Within DFT (r2SCAN), RbAu<sub>4</sub>In<sub>6</sub> (P-6m2, no. 187) is found to have a density of states within about 0.4 eV of the Fermi energy of 0.324 states/eV per atom.
Within DFT (PBEsol), Al substituting for Cd in a sheet of CdI2 (under +2.25% of biaxial strain in its plane, 14.3% Al) is found to have a largest local spin magnetic moment μ<sub>spin</sub> of 0.212 μB.
The (110) surface of CuAl (P4/mmm) (10.3 Å film) was studied in revPBE (remark: doubtful: it includes the strain energy of another functional's geometry), where its surface energy equals 1.02 J/m^2.
Within HSE06@PBE, an ultrathin sheet of alpha-GaTe (layer number N = 1) is found to have an ionization energy of 5.26 eV. Experimentally, GaTe (C2/m) has an ionisation energy of 4.95 eV.
Within DFT (PBE), a neutral vacant Hf site in ordered Hf<sub>0.5</sub>Zr<sub>0.5</sub>O<sub>2</sub> (P-4m2, no. 115) (cell size N<sub>atoms</sub> = 24) is found to have a total spin magnetic moment of the cell of 4.001 μB and a largest local spin magnetic moment μ<sub>spin</sub> of 0.577 μB.
ordered AlP<sub>0.2</sub>As<sub>0.8</sub>(100) surface (Imm2, no. 44) (slab thickness = 6.0 Å) was studied in RPBE (remark: doubtful: it includes the strain energy of another functional's geometry), where its surface energy equals 0.74 J/m^2.
Within SCAN, Si<sub>4</sub>Ge<sub>3</sub>C (P-43m, no. 215) is found to have a density of states within about 0.4 eV of the Fermi energy of 0.060 states/eV per atom.
Within DFT (LDA), an ultrathin sheet of YCl (R-3m, no. 166) (3 monolayers) is found to have a work function of 4.90 eV.
PtSeTe(11-20) surface (P3m1, no. 156) (slab thickness = 3.9 Å) was studied in DFT (PBEsol), where its electron affinity (EA) equals 4.22 eV.
Within DFT (PBEsol), a neutral Hf vacancy in HfNbC2 (P4/mmm) (32-atom cell, from the pure elements) (remark: doubtful) is found to have a formation energy of 7.32 eV.
Within HSE06@PBE, SnPtS<sub>2</sub>Se<sub>2</sub> (P2/m, no. 10) is found to have a calculated smallest valence-to-conduction band gap at the same k-point of 1.671 eV.
CaPd<sub>2</sub>As<sub>2</sub>(100) surface (I4/mmm, no. 139) (slab thickness = 8.6 Å) was studied in r2SCAN+rVV10 (remark: doubtful), where its density of states within about 0.2 eV of the Fermi energy equals 0.410 states/eV per atom.
MgSn<sub>2</sub>O<sub>5</sub> (Cmcm, no. 63) was studied in DFT (LDA), where its ρ equals 5.569 g/cm3, its ⟨d<sub>NN</sub>⟩ equals 2.003 Å, its lattice parameter a equals 3.917 Å, its lattice parameter b equals 10.28 Å, its lattice constant c equals 10.12 Å and its average distance d<sub>avg</sub> from Sn to the 6 nearest atoms equals 2.068 Å.
An ultrathin sheet of matlockite-type CaHBr (3 monolayers) was studied in r2SCAN+D4, where its electron affinity (EA) equals 2.55 eV.
GaB<sub>2</sub>N<sub>2</sub>As(010) surface (Cm, no. 8) (slab thickness = 6.0 Å) was studied in DFT (LDA) (remark: doubtful: the cells may differ in a second way, such as a distortion that only some of them made, so their differences needn't come from the stated change), where its ⟨d<sub>NN</sub>⟩ equals 1.606 Å, its geometric slab thickness excluding atomic radii equals 7.234 Å and its shortest nearest-neighbor distance equals 1.404 Å.
A neutral vacant Sc site in Y<sub>2</sub>Sc<sub>2</sub>InN<sub>5</sub> (R-3m, no. 166) (cell size N<sub>atoms</sub> = 30) was studied in TPSS (remark: doubtful: the moment doesn't fit the electron count, so bands are partly filled on this k-mesh), where its total spin magnetic moment of the cell equals 2.03 μB and its largest local spin magnetic moment μ<sub>spin</sub> equals 0.258 μB.